DFT results

| Compound | Symmetry | System | expt. | Theory | Remark | Result |
|---|---|---|---|---|---|---|
| tetragonal Sc3CoIn2 | P4/mmm | pressurized to 10 GPa | - | r²SCAN | doubtful | maximum local spin moment 1.258 μB |
| tetragonal rubidium trichloromanganate (RbMnCl3) | P4/mbm | magnetic configuration: parallel | RbMnCl3 (phase not stated): ordered moment 4.2 μB (for Mn, 4.2 K, from (102) magnetic line, neutron diffraction) | r²SCAN | - | maximum local spin moment 4.542 μB |
| hexagonal NaPuCO5 | P63/mmc | +1.2% biaxial strain parallel to (11-20) | - | HSE06 | - | maximum local spin moment 2.431 μB |
| trigonal RbCrTeO6 | P312 | pressurized to 5 GPa | - | LDA | - | maximum local spin moment 0.912 μB |
| tetragonal ordered AmOBr0.5Cl0.5 | P4mm | +3% equibiaxial strain in (100), other strain components zero | - | PBEsol | - | maximum local spin moment 6.046 μB; energy relative to the unstrained structure 11.31 meV per atom; mean in-plane stress σ∥ (positive = tensile) 3.384 GPa |
| cubic K2NaFeBr6 | Fm-3m | - | - | r²SCAN | not the ground state | maximum local spin moment 3.999 μB |
| HfV2Se6 | C2/m | on the lattice of HfPt2Se6 | - | HSE06 | - | maximum local spin moment 1.467 μB |
| monoclinic VPtSe3Te | C2/m | - | - | HSE06 | - | maximum local spin moment 1.849 μB |
| rhombohedral MnPb3O8 | R-3m | - | - | rev-vdW-DF2 | - | maximum local spin moment 2.723 μB |
| monoclinic copper trifluoride (CuF3) | C2/m | - | - | PBEsol+D3 | - | maximum local spin moment 1.061 μB |
| trigonal BaCrPO6 | P312 | - | - | PBE0 | - | maximum local spin moment 0.997 μB |
| monoclinic BaFe2N4O14 | C2/c | - | - | HSE06 | - | maximum local spin moment 3.556 μB |